First-principles data

r²SCAN+rVV10 with HSE06 band edges gives antisite Na on the Mg sublattice in sodium magnesium telluride Na14Mg2Te9 (P-3) (remark: further charges may be stable) an emission width at 300 K (electron capture at charge 0) of 0.38 eV. r2SCAN gives diffusion of In-site Ge via In vacancies in indium phosphide InP (charge state -2) (remark: this method missed its lab check) a migration barrier (in all three dimensions) of 2.58 eV. DD-RSH-CAM predicts that a S monovacancy in 2H-MoS2 (P6_3/mmc) has a zero phonon line (hole capture at charge -1) of 0.81 eV, a relaxation energy (hole capture at charge -1) of 0.10 eV, a mean phonon energy (hole capture at charge -1) of 28 meV, a lower bound on the Huang Rhys factor (hole capture at charge -1) of 3.7, a classical barrier to nonradiative capture (hole capture at charge -1) of 1.18 eV and an emission peak if radiative (hole capture at charge -1) of 0.70 eV. DD-RSH-CAM predicts that Nb substituting for Te in TeSe2 (R-3m) has a transition level above valence band (+1/0) of 0.34 eV and a transition level below conduction band (+1/0) of 0.00 eV. r²SCAN+rVV10 predicts that the (010) facet of barium vanadium selenide Ba2VSe4 (P2_1/m) (outermost layer Se, subsurface Ba2VSe2) has a tensile surface stress averaged over directions of 0.1 N/m. r²SCAN+rVV10 predicts that the (100) facet of barium gallium antimonide Ba3Ga2Sb4 (C2/m) (outermost layer Sb, subsurface Ga) has an outer atoms move out from slab middle (Sb) of 0.11 Å. r2SCAN gives the yttrium nickel phosphide Y2Ni12P7 (P-6) a formation energy of -0.81 eV per atom. r2SCAN gives the (10-10) facet of Tm-Cd compound TmCd2 (P6/mmm) (outermost layer Cd, subsurface Tm) an outer atoms move out from slab middle (Cd) of 0.11 Å. r²SCAN+rVV10 gives 2H-CrSe2 an energy above hull of 150 meV/atom, a cohesive energy of 3.60 eV/atom and a density of 5.75 g/cm³. r²SCAN+U gives the (10-10) surface of BaMgNiF6 (P-31c) (ending in half a plane of Ba2F4 over MgNi) a moment within spheres of topmost atoms (Ni) of 1.71 μB. HSE06 predicts that the (010) C12H8Cl2FeN4 surface (P2_1/c) (outermost layer N, subsurface H, CH, N and C, from the bulk band edges) has an electron affinity of 3.65 eV. r²SCAN with HSE06 band edges gives Zr substituting for Er in ErMoO4F (P2_1/c) (remark: further charges may be stable) a unpaired electrons outside 4f shells (charge +1) of 0.00 and a unpaired electrons outside 4f shells (charge 0) of 1. r²SCAN with HSE06 band edges predicts that an I self-interstitial in Li2(OH)I (Pnma) (at the allowed chemical potentials that minimize its formation energy) has a formation energy with Fermi level in mid gap of 1.58 eV. r2SCAN gives the (100) facet of Sc-Mg-Zr compound Sc2MgZr (P4/mmm) (outermost layer 2 Sc, subsurface MgZr and, on the other side, outermost layer MgZr, subsurface 2 Sc) a mean surface energy of 1.39 J/m² and a mean tensile surface stress averaged over directions of 1.3 N/m. r2SCAN gives the (103) Ba2Ag2NiO2Se2 surface (I4/mmm) (outermost layer NiO, subsurface BaAg, from the bulk band edges) an electron affinity of 3.93 eV. r²SCAN+U gives a neutral Ni vacancy in Sr2NiMoO6 (I4/m) (Ni-rich) a change of net moment of 0.0 μB.